a mean-field microkinetic model on optB88-vdW//rev-vdW-DF2 (worse than guessing on published processes) predicts that thermal ALD of NiSi2 on its own Si-terminated (111) surface, Ni(EtCp)2 then SiH3N(CH3)2 (doses: 10 Pa for 2 s then 100 Pa for 10 s, with 5 s purges) (remark: this model missed its lab check; growth from the precursor alone may be false; the model has no sink for the precursor's carbon, so any that stays limits growth; saturation is unsure, as dense layers rebuild the surface; unlimited, CVD-like growth from an endless supply of gas; the amount may depend on the film's assumed reach) has a net Ni deposition per ALD cycle at 200 °C of 20 atoms/nm² and a net Si deposition per ALD cycle at 200 °C of 40 atoms/nm². a mean-field microkinetic model on rev-vdW-DF2 (worse than guessing on published processes) predicts that thermal ALD of Ni on Ni(111) from Ni(tmeda)Cl2, then N2H4 (doses: 10 Pa for 2 s then 100 Pa for 10 s, with 5 s purges, tmeda: tetramethylethylenediamine) (remark: this model missed its lab check; the model has no sink for the precursor's carbon, so any that stays limits growth; saturation is unsure, as dense layers rebuild the surface; no growth of Ni, with solid Ni3N (which is unstable to its elements at 300 °C, and so stands for an impure film) favoured; that may be false, as this functional puts deposition too far uphill) has a net Ni deposition per ALD cycle at 100 °C of 0.00 atoms/nm² and a net Ni deposition per ALD cycle at 200 °C of 0.019 atoms/nm². a mean-field microkinetic model on rev-vdW-DF2 (worse than guessing on published processes) gives thermal ALD of NiSi on Ni/Si-terminated NiSi(010) (axes b < a < c) from Ni(acac)2, then SiHCl3, then H2 (doses: 10 Pa for 2 s then 100 Pa for 10 s then 100 Pa for 10 s, with 5 s purges, acac: acetylacetonate) (remark: this model missed its lab check; the precursor already loosens a ligand as it lands; the model has no sink for the precursor's carbon, so any that stays limits growth; some by-products' volatility is assumed; saturation is unsure, as dense layers rebuild the surface; by-products leave only because the model's crowding weakens their binding; self-limited growth, off the film's composition, with solid SiO2 favoured) a net Ni deposition per ALD cycle at 400 °C of 0.18 atoms/nm² and a net Si deposition per ALD cycle at 400 °C of 0.071 atoms/nm².